Computed values

compound & symmetry & method & result \\
\hline
BiPtGaO₆ & P3̄1c & r2SCAN & 400–700 nm absorption cross section per volume of a sphere in water in the small-particle limit 10 μm²/μm³; 700–1350 nm absorption cross section per volume of a sphere in water in the small-particle limit 8.8 μm²/μm³ \\
CaLa₂Mg₉ & R3̄m & r2SCAN & shear modulus G 18.7 GPa; elastic modulus 47.7 GPa; Poisson's ratio σ 0.27; density ρ 2.70 g/cm3; inverse volume compressibility 34.9 GPa; universal elastic anisotropy (AU) 0.14 \\
BaS₂ & I4/mcm & r2SCAN+rVV10 & average net Bader charge per Ba atom 1.47 e; average net Bader charge per S atom -0.73 e \\
Fe₃Ni₂Pd & Cmmm & r2SCAN & imaginary part of the interband dielectric function at 0.5 eV 16; imaginary part of the interband dielectric function at 0.75 eV 7.8; imaginary part of the interband dielectric function at 1 eV 10; imaginary part of the interband dielectric function at 1.25 eV 17; imaginary part of the interband dielectric function at 1.5 eV 26; imaginary part of the interband dielectric function at 2 eV 27 \\
CaCrZr₂N₄ & Cmcm & r2SCAN & magnetic moment per atom 0.0 Bohr magnetons per atom \\
PdRh₃Te₈ & C2/m & r2SCAN+rVV10 & bulk elastic modulus 59 GPa \\
ordered Sr₀.₅Ca₀.₅PdIn₂ & Amm2 & r2SCAN & unscreened Drude plasma frequency ħω_p 4.40 eV; smallest eigenvalue of the unscreened plasma frequency tensor 3.85 eV; lowest volume plasmon energy Ep 11.13 eV; quasi-static Q_LSPR (−ε1/ε2) at 633 nm 0.14; fraction of incident sunlight absorbed by an opaque specimen 40 %; VLT (10 nm film) 27 % \\
K₃SnSe₃ & P2₁/c & r2SCAN+rVV10 & energy separation between the two highest valence bands 0.14 eV \\